Computed values

Calculations on zirconium ditelluride [P6_3mc, hexagonal] with r2SCAN+D3(BJ) yield a lowest optical phonon at the zone centre (negative if imaginary) of 18.05 cm⁻¹.
Calculations on AgNaGe2H6 [Pm, monoclinic] with PET-OMat-S (machine-learned potential) yield a shear modulus (Hill average) of 7.00 GPa, a Young's modulus (Hill average) of 17.22 GPa, a Poisson's ratio (Hill average) of 0.231, a longitudinal speed of sound in a polycrystal of 2.548 km/s, a transverse speed of sound in a polycrystal of 1.508 km/s and an elastic Debye temperature of 200.7 K.